Computed values

compound	symmetry	system	functional	remark	result
InSnSb	I4mm	fixed InSnBi cell	PBEsol	doubtful	avg. Fermi velocity vF 9.827 10⁵ m/s
BaCa₂CuSi₂O₈	P-3m1	-	SevenNet-0 (machine-learned potential)	-	average volume per atom 13 Å³ per atom